DFT results

| Crystal | Space group | Case | Theory | Remark | Energy of the pair relative to the two isolated defects [eV] |
|---|---|---|---|---|---|
| triclinic As<sub>14</sub>Be<sub>2</sub>Te<sub>19</sub> | P1 | dopants close together | LDA | doubtful: it includes the strain energy of another functional's geometry | -0.343 |
| triclinic In<sub>8</sub>PoS<sub>7</sub>Se<sub>4</sub> | P1 | far configuration | PET-MAD-S 1.6 (machine-learned potential) | - | -0.061 |
| triclinic PdSi<sub>7</sub>O<sub>16</sub> | P1 | far configuration | r²SCAN | doubtful: the cells may differ in a second way, such as a distortion that only some of them made, so their differences needn't come from the stated change | -0.301 |
| orthorhombic Mg<sub>11</sub>ScB<sub>4</sub>N<sub>12</sub> | Cmmm | dopant pair: middle | r²SCAN | doubtful | 0.332 |
| monoclinic V<sub>7</sub>PbAl<sub>4</sub>C<sub>4</sub> | Cm | dopants close together | HSE06 | doubtful: it includes the strain energy of another functional's geometry | -3.133 |
| monoclinic Ti<sub>6</sub>O<sub>11</sub>Cl | Cm | far configuration | optPBE-vdW | doubtful: it includes the strain energy of another functional's geometry | 1.375 |
| triclinic Nb<sub>9</sub>Te<sub>16</sub>Se<sub>2</sub> | P1 | dopants close together | vdW-DF2 | doubtful: it includes the strain energy of another functional's geometry | -0.037 |
| tetragonal Mg<sub>5</sub>Pt<sub>20</sub>Zn<sub>13</sub>Sn<sub>2</sub> | I4 | dopants close together | r2SCAN+D3(BJ)-ATM | doubtful | 0.271 |
| triclinic Cd<sub>4</sub>GaP<sub>7</sub> | P1 | dopant pair: middle | r²SCAN | - | -0.219 |
| monoclinic TaTi<sub>9</sub>Rh<sub>6</sub> | Cm | far configuration | HSE06 | doubtful: it includes the strain energy of another functional's geometry | -0.778 |
| triclinic InSn<sub>5</sub>Ge<sub>6</sub>Si<sub>4</sub> | P1 | far configuration | HSE06 | doubtful: it includes the strain energy of another functional's geometry | 0.157 |
| triclinic Ca<sub>2</sub>In<sub>4</sub>O<sub>7</sub>N | P1 | far configuration | HSE06 | doubtful: it includes the strain energy of another functional's geometry | -0.029 |
| triclinic Sr<sub>2</sub>Ga<sub>6</sub>Al<sub>7</sub>Si | P1 | dopant pair: middle | HSE06 | doubtful: it includes the strain energy of another functional's geometry | -0.096 |
| triclinic Ga<sub>9</sub>Al<sub>6</sub>P<sub>3</sub>As<sub>10</sub>Te<sub>2</sub> | P1 | far configuration | PBEsol+D3(BJ) | doubtful: it includes the strain energy of another functional's geometry | -0.025 |
| Mg7ReC12 | Cm | far pair | r2SCAN+D3(BJ) | doubtful: it includes the strain energy of another functional's geometry | -2.043 |
| Hf2Nb16C15 | P1 | far pair | HSE06 | doubtful: it includes the strain energy of another functional's geometry | 0.138 |
| Hf4PtAu7Al4 | F-43m | far pair | HSE06 | doubtful: it includes the strain energy of another functional's geometry | 0.291 |
| triclinic In<sub>2</sub>Ga<sub>5</sub>GeP<sub>2</sub>As<sub>6</sub> | P1 | dopants close together | SOGGA11 | doubtful: it includes the strain energy of another functional's geometry | -0.114 |
| monoclinic Hf<sub>7</sub>TiIr<sub>4</sub> | Cm | far configuration | PET-OMAD-S (machine-learned potential) | doubtful: the cells may differ in a second way, such as a distortion that only some of them made, so their differences needn't come from the stated change | 0.210 |
| tetragonal Ag<sub>8</sub>PdZnAl<sub>2</sub> | P4mm | dopant pair: middle | GGA-PBEsol | doubtful | -0.146 |
| triclinic Bi<sub>2</sub>Si<sub>3</sub>O<sub>8</sub>Br | P1 | dopant pair: middle | r²SCAN | doubtful: the cells may be in different spin or electronic states, so their differences needn't come from the stated change | -4.384 |
| monoclinic Nb<sub>8</sub>ReN<sub>9</sub> | Cm | dopants close together | PET-OMAD-S (machine-learned potential) | - | 0.176 |
| monoclinic Rb<sub>2</sub>K<sub>4</sub>Tl<sub>2</sub>SeCl<sub>7</sub> | C2/m | dopants close together | GGA-PBEsol | - | -0.793 |
| triclinic As<sub>14</sub>Au<sub>2</sub>Te<sub>19</sub> | P1 | dopants close together | optB88-vdW | doubtful: it includes the strain energy of another functional's geometry | -0.283 |